Computed values

- rutile SnO2 (space group P42/mnm), N on O's site next to Zn on Sn's site, charge +3, C1 symmetry, atom: the defect's N, with 2 O as neighbours: DFT-r2SCAN angle between two N–O bonds at the central nitrogen atom 114 °